First-principles data

optB88-vdW//rev-vdW-DF2 gives the step H2O* → OH* + H* on p-cymene-precovered Ru(10-15) (0.6 p-cymene/nm²) (1.69 nm² cell, cymene: p-cymene) (remark: the same calculation in rev-vdW-DF2 missed its lab check on clean surfaces' barriers; the search may have missed a lower arrangement of the layer; the clean surface's cell may differ in width) an E_TS(covered) − E_TS(clean), both relative to the gas phase of 0.10 eV.
RPBE//rev-vdW-DF2 gives the reaction Ir(EtCp)(CO)2* → Ir(EtCp)(CO)* + CO* on Ir(111) precovered with 5.6 CO per nm² (surface cell area 1.61 nm²) (remark: it binds differently on the clean surface) an E_TS(covered) − E_TS(clean), both relative to the gas phase of 2.07 eV.
r²SCAN+rVV10//rev-vdW-DF2 predicts that the reaction Ti(CH3)2Cp2* → Ti(CH3)Cp2* + CH3* on Si-terminated C54-TiSi2(111) precovered with 13.2 H per nm² (surface cell area 1.82 nm²) (remark: the same calculation in rev-vdW-DF2 missed its lab check on clean surfaces' barriers; the layer has a lower arrangement that the search missed; the surface itself rearranges; counts from the reactant's rearranged layer; the top may be too high, as its layer is in a higher form than the reactant's; the search may have missed a lower arrangement of the layer; may include a further rebuilding of the surface; only an estimate, as no saddle converged) has an E_TS(covered) − E_TS(clean), both relative to the gas phase of 0.93 eV.
rev-vdW-DF2 gives the dissociation of SiH4* into SiH3* and H* on the Si-terminated Mo3Si(110) surface precovered with 17.7 Si atoms/nm² (surface cell area 1.35 nm²) (remark: this method missed its lab check on clean surfaces' barriers; the saddle has no imaginary mode on a rigid slab; the search may have missed a lower arrangement of the layer; it binds differently on the clean surface) an E_TS(covered) − E_TS(clean), both relative to the gas phase of 1.58 eV.
r²SCAN+rVV10//rev-vdW-DF2 predicts that CO2* → CO* + O* on Si-terminated NiSi2(111) with 7.8 CO nm⁻² preadsorbed (surface cell area 1.15 nm²) (remark: the same calculation in rev-vdW-DF2 missed its lab check on clean surfaces' barriers; the layer has a lower arrangement that the search missed; the barrier may be too high, as the path starts above the reactants' lowest state; the surface itself rearranges; the layer rearranges into a higher form than its reference, and a lower one may exist; the layer is metastable) has an E_TS(covered) − E_TS(clean), both relative to the gas phase of 0.24 eV.
r²SCAN+rVV10//rev-vdW-DF2 gives HCOOH* → CHOH* + O* on Mo(110) precovered with 1.7 C6H6/nm² (surface cell area 1.75 nm²) (remark: the same calculation in rev-vdW-DF2 missed its lab check on clean surfaces' barriers; the barrier may be too high, as the path starts above the reactants' lowest state; the clean surface's cell may differ in width) an E_TS(covered) − E_TS(clean), both relative to the gas phase of 0.09 eV.
optB88-vdW//rev-vdW-DF2 gives the dissociation of Al(CH3)2Cl* into Al(CH3)2* and Cl* on the Al-terminated Al3Ti(110) surface precovered with 17.1 Al atoms/nm² (surface cell area 1.4 nm²) (remark: the same calculation in rev-vdW-DF2 missed its lab check on clean surfaces' barriers; the clean surface's value is doubtful) an E_TS(covered) − E_TS(clean), both relative to the gas phase of 0.44 eV.
r²SCAN+rVV10//rev-vdW-DF2 gives the reaction Ru(tmm)(CO)3* → Ru(CO)3* + tmm* on Al-terminated RuAl(100) precovered with 3.1 CH3CH(CH2)CH3 per nm² (1.61 nm² cell, tmm: trimethylenemethane) (remark: the same calculation in rev-vdW-DF2 missed its lab check on clean surfaces' barriers; only an estimate, as no saddle converged; the clean surface's value is doubtful) an E_TS(covered) − E_TS(clean), both relative to the gas phase of 3.26 eV.
rev-vdW-DF2 gives the reaction CH3CH2I* → C2H5* + I* on Rh(111) precovered with 1.9 (EtCp) per nm² (1.57 nm² cell) (remark: this method missed its lab check on clean surfaces' barriers; the clean surface's cell may differ in width) an E_TS(covered) − E_TS(clean), both relative to the gas phase of 0.19 eV.
RPBE//rev-vdW-DF2 predicts that the reaction H2* + Cl* → HCl* + H* on Si-terminated MnP-type RhSi(011) (axes b < a < c) precovered with 8.8 Cl per nm² (surface cell area 1.58 nm²) (remark: it binds differently on the clean surface) has an E_TS(covered) − E_TS(clean), both relative to the gas phase of 1.15 eV.
RPBE//rev-vdW-DF2 gives the reaction SiH3N(CH3)2* → N(CH3)2* + SiH3* on Si-terminated TaSi2(10-12) precovered with 7.9 CH3 per nm² (1.53 nm² cell) (remark: the layer has a lower arrangement that the search missed; the saddle has no imaginary mode on a rigid slab; the surface itself rearranges; the layer rearranges into a higher form than its reference, and a lower one may exist; it binds differently on the clean surface) an E_TS(covered) − E_TS(clean), both relative to the gas phase of 3.08 eV.
r²SCAN+rVV10//rev-vdW-DF2 gives the reaction SiN(CH3)2* → N(CH3)2* + Si* on Ru/Si-terminated CsCl-type RuSi(110) precovered with 6.2 C per nm² (surface cell area 0.97 nm²) (remark: the same calculation in rev-vdW-DF2 missed its lab check on clean surfaces' barriers; the saddle has no imaginary mode on a rigid slab; the surface itself rearranges; the layer rearranges into a higher form than its reference, and a lower one may exist; may include a further rebuilding of the surface; the barrier may be too low, as DFT didn't follow the whole path; the saddle is mainly another motion than the bond's breaking) an E_TS(covered) − E_TS(clean), both relative to the gas phase of 0.44 eV.
optB88-vdW//rev-vdW-DF2 predicts that the reaction SiH3N(CH3)2* → N(CH3)2* + SiH3* on Si-terminated PtSi(011) (axes b < a < c) precovered with 5.1 F per nm² (surface cell area 1.58 nm²) (remark: the same calculation in rev-vdW-DF2 missed its lab check on clean surfaces' barriers; the surface itself rearranges; the layer rearranges into a higher form than its reference, and a lower one may exist; it binds differently on the clean surface) has an E_TS(covered) − E_TS(clean), both relative to the gas phase of 0.97 eV.
rev-vdW-DF2 gives the reaction Si3H8* + Br* → SiH3SiH2SiH2* + HBr* on Si-terminated tetragonal WSi2(112) precovered with 6.4 Br per nm² (1.24 nm² cell) (remark: this method missed its lab check on clean surfaces' barriers; the layer has a lower arrangement that the search missed; the barrier may be too high, as the path starts above the reactants' lowest state; the surface itself rearranges; the layer rearranges into a higher form than its reference, and a lower one may exist) an E_TS(covered) − E_TS(clean), both relative to the gas phase of 1.69 eV.
optB88-vdW//rev-vdW-DF2 gives the dissociation of SiHCl3* into SiHCl2* and Cl* on the Si-terminated NbSi2(10-12) surface precovered with 13.7 Si atoms/nm² (surface cell area 1.53 nm²) (remark: the same calculation in rev-vdW-DF2 missed its lab check on clean surfaces' barriers; the layer has a lower arrangement that the search missed; the clean surface's value is doubtful; it binds differently on the clean surface) an E_TS(covered) − E_TS(clean), both relative to the gas phase of 0.60 eV.
RPBE//rev-vdW-DF2 predicts that the reaction SiCl4* → SiCl3* + Cl* on Si-terminated CoSi2(111) precovered with 16.1 Si per nm² (1.12 nm² cell) (remark: it binds differently on the clean surface) has an E_TS(covered) − E_TS(clean), both relative to the gas phase of -0.20 eV.
RPBE//rev-vdW-DF2 gives the reaction AlCl3* → AlCl2* + Cl* on Al/Ir-terminated IrAl(110) precovered with 2.9 CH2CHCH2 per nm² (1.02 nm² cell) (remark: the saddle has no imaginary mode on a rigid slab; the clean surface's value is doubtful) an E_TS(covered) − E_TS(clean), both relative to the gas phase of 0.32 eV.
RPBE//rev-vdW-DF2 predicts that the reaction AlH3(N(CH3)3)* → AlH3* + N(CH3)3* on Al/Sc-terminated Al3Sc(111) precovered with 2.5 (MeCp) per nm² (surface cell area 2.03 nm²) (remark: the surface itself rearranges; the layer rearranges into a higher form than its reference, and a lower one may exist; may include a further rebuilding of the surface; it binds differently on the clean surface; the clean surface's cell may differ in width) has an E_TS(covered) − E_TS(clean), both relative to the gas phase of 1.07 eV.
optB88-vdW//rev-vdW-DF2 gives the SiH2I2* → SiH2I* + I* step on Ni-terminated δ-Ni2Si (100) (indexed with b < a < c) bearing a precoverage of 22.9 Ni per square nanometre (surface cell area 1.05 nm²) (remark: the same calculation in rev-vdW-DF2 missed its lab check on clean surfaces' barriers; the saddle is mainly another motion than the bond's breaking; it binds differently on the clean surface; further bonds break past the saddle) an E_TS(covered) − E_TS(clean), both relative to the gas phase of 0.72 eV.
RPBE//rev-vdW-DF2 predicts that the surface reaction SiH3Cl(ads) → SiH3(ads) + Cl(ads) on Co/Si-terminated CoSi(100) with 13.7 Si adatoms per nm² (surface cell area 1.17 nm²) (remark: it binds differently on the clean surface) has an E_TS(covered) − E_TS(clean), both relative to the gas phase of 1.30 eV.
RPBE//rev-vdW-DF2 predicts that the dissociation of adsorbed SiH3N(CH3)2 into adsorbed SiH2N(CH3)2 and H on Cl-covered, Si-terminated tetragonal MoSi2(112) (8.1 Cl nm⁻²) (surface cell area 1.24 nm²) (remark: the layer has a lower arrangement that the search missed; the saddle has no imaginary mode on a rigid slab; the surface itself rearranges; may include a further rebuilding of the surface; it binds differently on the clean surface) has an E_TS(covered) − E_TS(clean), both relative to the gas phase of 2.11 eV.
RPBE//rev-vdW-DF2 gives the reaction Ni(Me-amd)2* → Ni(CH3NC(CH3)NCH2)(Me-amd)* + H* on Al/Ni-terminated NiAl(110) precovered with 21.9 Ni per nm² (1.64 nm² cell, Me-amd: N,N'-dimethylacetamidinate) (remark: the program warned about an electronic state; the clean surface was searched harder than the layer; it binds differently on the clean surface) an E_TS(covered) − E_TS(clean), both relative to the gas phase of -1.04 eV.
RPBE//rev-vdW-DF2 predicts that the decomposition of CH3CCCCH2* to CH3CC* + CH2C* on the (110) face of RhAl terminated by both aluminum and rhodium and carrying 15.8 Al adatoms per square nanometer (surface cell area 1.01 nm²) (remark: the surface itself rearranges; the clean surface was searched harder than the layer; only an estimate, as no saddle converged) has an E_TS(covered) − E_TS(clean), both relative to the gas phase of 0.15 eV.
optB88-vdW//rev-vdW-DF2 gives the reaction Al(CH3)3* → Al(CH3)2* + CH3* on Al-terminated θ-CuAl2(001) precovered with 6.8 I per nm² (1.46 nm² cell) (remark: the same calculation in rev-vdW-DF2 missed its lab check on clean surfaces' barriers; the surface itself rearranges; the layer rearranges into a higher form than its reference, and a lower one may exist; only an estimate, as no saddle converged; it binds differently on the clean surface) an E_TS(covered) − E_TS(clean), both relative to the gas phase of 0.90 eV.